{"formula": "amorphous InGaZnO₄ with an amorphous Al₂O₃ overlayer", "case": "Ga atom (bonded to 3 O at 1.78 to 1.89 Å and 1 N at 1.96 Å; bonded to the added N; 4.2 Å into the amorphous InGaZnO4 from the interface) at an O vacancy with added N (charge +4; spin moment 1 μB; 3.4 Å into the amorphous InGaZnO4 from the interface) in a stack", "xc": "PBEsol ΔSCF on HSE06 geometries", "remark": "atoms' shifts narrowly missed their lab check; one small model of the interface; includes a wider rearrangement of the stack; an unsure alignment; atoms move off their sites; the defect has rebonded away from its first site", "initial-state contribution to the Ga 2p core-level shift relative to the mean line position inside defect-free amorphous InGaZnO₄ [eV]": 0.84, "final-state shift ΔEFS(Ga 2p) vs. the mean line inside a-InGaZnO₄ without the defect [eV]": -0.16}